Simulation summary

- densified vitreous SiO<sub>2</sub>, one He atom, at one cell's bottleneck, in a ring of 10 Si and 10 O atoms, centred 1.9 Å from the nearest atom of the undisturbed glass, closest contact He to O 2.16 Å, at the transition state: r2SCAN+rVV10 (remark: the glass is a bond-switching model) rigid-host harmonic ω<sub>max</sub> of the guest 600 cm^-1, 2nd highest guest harmonic frequency in the frozen-host approximation 270 cm^-1
- hydrogenated amorphous silicon carbide (SiC:H) with 42% H (modelled as Si40C44H60), one CH4 molecule, at one cell's bottleneck, centred 1.55 Å from the nearest atom of the undisturbed glass, closest contact H to H 1.59 Å, at the transition state: r2SCAN+rVV10 (remark: the glass is a bond-switching model) rigid-host harmonic frequency ω of guest mode 13 (in descending order of frequency) 290 cm^-1, rigid-host harmonic frequency ω of guest mode 14 (in descending order of frequency) 230 cm^-1
- a-SiCN:H with 39 at.% H (modeled as Si<sub>36</sub>N<sub>22</sub>C<sub>28</sub>H<sub>54</sub>), one CH4 molecule, at one cell's lowest site, centred 2.66 Å from the nearest atom of the undisturbed glass, closest contact H to H 2.36 Å, at rest: r2SCAN+rVV10 (remark: the glass is a bond-switching model) rigid-host harmonic frequency ω of guest mode 7 (in descending order of frequency) 1310 cm^-1, rigid-host harmonic frequency ω of guest mode 8 (in descending order of frequency) 1310 cm^-1, rigid-host harmonic frequency ω of guest mode 9 (in descending order of frequency) 1310 cm^-1, rigid-host harmonic frequency ω of guest mode 10 (in descending order of frequency) 200 cm^-1, rigid-host harmonic frequency ω of guest mode 11 (in descending order of frequency) 160 cm^-1, rigid-host harmonic frequency ω of guest mode 12 (in descending order of frequency) 130 cm^-1
- a-SiO<sub>2</sub> (1 OH per 6 Si, Si<sub>36</sub>O<sub>75</sub>H<sub>6</sub> supercell), one Kr atom, at one cell's lowest site, centred 3 Å from the nearest atom of the undisturbed glass, closest contact Kr to O 3.15 Å, at rest: r2SCAN+rVV10 (remark: the glass is a bond-switching model) rigid-host harmonic ω<sub>max</sub> of the guest 90 cm^-1, 2nd highest guest harmonic frequency in the frozen-host approximation 50 cm^-1, ω<sub>harm</sub> of the guest (3rd highest mode, fixed host) 50 cm^-1
- amorphous HfO<sub>2</sub> network, one Kr atom, at one cell's bottleneck, in a ring of 4 Hf and 4 O atoms, centred 1.99 Å from the nearest atom of the undisturbed glass, closest contact Kr to O 2.47 Å, at the transition state: r2SCAN+rVV10 (remark: a learned potential made the glass; bonds of the glass change; a lower path may be missing) rigid-host harmonic ω<sub>max</sub> of the guest 270 cm^-1, 2nd highest guest harmonic frequency in the frozen-host approximation 260 cm^-1
- a-Si:H with 10 at.% H (H<sub>12</sub>Si<sub>108</sub> model), one CO molecule, at one cell's lowest site, centred 2.34 Å from the nearest atom of the undisturbed glass, closest contact C to H 2.35 Å, at rest: r2SCAN+rVV10 (remark: a learned potential made the glass; for the intact gas, which may also react with the glass) rigid-host harmonic ω<sub>max</sub> of the guest 2100 cm^-1, 2nd highest guest harmonic frequency in the frozen-host approximation 170 cm^-1, ω<sub>harm</sub> of the guest (3rd highest mode, fixed host) 160 cm^-1, rigid-host harmonic frequency ω of guest mode 4 (in descending order of frequency) 110 cm^-1, rigid-host harmonic frequency ω of guest mode 5 (in descending order of frequency) 90 cm^-1, rigid-host harmonic frequency ω of guest mode 6 (in descending order of frequency) 60 cm^-1
- amorphous Al<sub>3</sub>O<sub>3</sub>N network, one H2O molecule, at one cell's lowest site, centred 2 Å from the nearest atom of the undisturbed glass, closest contact H to O 1.42 Å, at rest: r2SCAN+rVV10 (remark: a learned potential made the glass; bonds of the glass change; for the intact gas, which may also react with the glass) rigid-host harmonic frequency ω of guest mode 7 (in descending order of frequency) 590 cm^-1, rigid-host harmonic frequency ω of guest mode 8 (in descending order of frequency) 410 cm^-1, rigid-host harmonic frequency ω of guest mode 9 (in descending order of frequency) 290 cm^-1
- amorphous Si<sub>3</sub>N<sub>4</sub> network, one Ne atom, at one cell's lowest site, centred 2.7 Å from the nearest atom of the undisturbed glass, closest contact Ne to N 2.72 Å, at rest: r2SCAN+rVV10 (remark: a learned potential made the glass) rigid-host harmonic ω<sub>max</sub> of the guest 200 cm^-1, 2nd highest guest harmonic frequency in the frozen-host approximation 170 cm^-1, ω<sub>harm</sub> of the guest (3rd highest mode, fixed host) 90 cm^-1
- organosilicate glass (SiCOH) with 25% of its bridges as Si-CH<sub>2</sub>-Si (Si<sub>32</sub>C<sub>16</sub>O<sub>48</sub>H<sub>32</sub> model), one NH3 molecule, at one cell's lowest site, centred 2.08 Å from the nearest atom of the undisturbed glass, closest contact H to H 2.28 Å, at rest: r2SCAN+rVV10 (remark: the glass is a bond-switching model) rigid-host harmonic ω<sub>max</sub> of the guest 3550 cm^-1, 2nd highest guest harmonic frequency in the frozen-host approximation 3540 cm^-1, ω<sub>harm</sub> of the guest (3rd highest mode, fixed host) 3430 cm^-1, rigid-host harmonic frequency ω of guest mode 4 (in descending order of frequency) 1660 cm^-1, rigid-host harmonic frequency ω of guest mode 5 (in descending order of frequency) 1640 cm^-1, rigid-host harmonic frequency ω of guest mode 6 (in descending order of frequency) 1120 cm^-1
- P-doped silica glass (PSG, atomic P/Si = 1/8, Si<sub>32</sub>P<sub>4</sub>O<sub>74</sub> supercell), one He atom, at one cell's bottleneck, in a ring of 5 Si, 1 P and 6 O atoms, centred 2.12 Å from the nearest atom of the undisturbed glass, closest contact He to O 2.33 Å, at the transition state: r2SCAN+rVV10 (remark: the glass is a bond-switching model) rigid-host harmonic ω<sub>max</sub> of the guest 470 cm^-1, 2nd highest guest harmonic frequency in the frozen-host approximation 350 cm^-1
- borosilicate glass with four B to 15 Si (modelled as Si30B8O72), one Ar atom, at one cell's bottleneck, in a ring of 6 Si, 2 B and 8 O atoms, centred 2.02 Å from the nearest atom of the undisturbed glass, closest contact Ar to O 2.57 Å, at the transition state: r2SCAN+rVV10 (remark: the glass is a bond-switching model) rigid-host harmonic ω<sub>max</sub> of the guest 260 cm^-1, 2nd highest guest harmonic frequency in the frozen-host approximation 140 cm^-1
- amorphous carbon-doped silicon oxide (SiCOH) with a methyl/Si molar ratio of unity (represented by Si<sub>22</sub>C<sub>22</sub>O<sub>33</sub>H<sub>66</sub>), one Ne atom, at one cell's bottleneck, centred 1.57 Å from the nearest atom of the undisturbed glass, closest contact Ne to H 2.44 Å, at the transition state: r2SCAN+rVV10 (remark: the glass is a bond-switching model; what the saddle joins is unconfirmed; the barrier is only a lower bound for its path; one of the path's saddles is unconfirmed, so the barrier may be too low) rigid-host harmonic ω<sub>max</sub> of the guest 120 cm^-1, 2nd highest guest harmonic frequency in the frozen-host approximation 90 cm^-1
- amorphous Si2N2O, one Ne atom, at one cell's bottleneck, in a ring of 5 Si, 4 N and 1 O atoms, centred 2.07 Å from the nearest atom of the undisturbed glass, closest contact Ne to N 2.31 Å, at the transition state: r2SCAN+rVV10 (remark: a learned potential made the glass) rigid-host harmonic ω<sub>max</sub> of the guest 420 cm^-1, 2nd highest guest harmonic frequency in the frozen-host approximation 290 cm^-1
- amorphous La<sub>2</sub>O<sub>3</sub> network, one H2O molecule, at one cell's lowest site, centred 2.51 Å from the nearest atom of the undisturbed glass, closest contact H to O 1.54 Å, at rest: r2SCAN+rVV10 (remark: a learned potential made the glass; for the intact gas, which may also react with the glass) rigid-host harmonic ω<sub>max</sub> of the guest 2590 cm^-1, 2nd highest guest harmonic frequency in the frozen-host approximation 2370 cm^-1, ω<sub>harm</sub> of the guest (3rd highest mode, fixed host) 1660 cm^-1, rigid-host harmonic frequency ω of guest mode 4 (in descending order of frequency) 1240 cm^-1, rigid-host harmonic frequency ω of guest mode 5 (in descending order of frequency) 1090 cm^-1, rigid-host harmonic frequency ω of guest mode 6 (in descending order of frequency) 880 cm^-1
- a-SiN:H ([H] = 20 at.%, cell composition Si<sub>44</sub>N<sub>62</sub>H<sub>26</sub>), one Ne atom, at one cell's lowest site, centred 2.18 Å from the nearest atom of the undisturbed glass, closest contact Ne to H 2.26 Å, at rest: r2SCAN+rVV10 (remark: the glass is a bond-switching model) rigid-host harmonic ω<sub>max</sub> of the guest 150 cm^-1, 2nd highest guest harmonic frequency in the frozen-host approximation 120 cm^-1, ω<sub>harm</sub> of the guest (3rd highest mode, fixed host) 60 cm^-1
- amorphous HfSiO<sub>4</sub> network, one triplet O2 molecule, at one cell's lowest site, centred 3.04 Å from the nearest atom of the undisturbed glass, closest contact O to O 2.94 Å, at rest: r2SCAN+rVV10 (remark: a learned potential made the glass; the search can miss sites where the gas takes an electron or reacts) rigid-host harmonic ω<sub>max</sub> of the guest 1630 cm^-1, 2nd highest guest harmonic frequency in the frozen-host approximation 110 cm^-1, ω<sub>harm</sub> of the guest (3rd highest mode, fixed host) 90 cm^-1, rigid-host harmonic frequency ω of guest mode 4 (in descending order of frequency) 50 cm^-1, rigid-host harmonic frequency ω of guest mode 5 (in descending order of frequency) 50 cm^-1, rigid-host harmonic frequency ω of guest mode 6 (in descending order of frequency) 30 cm^-1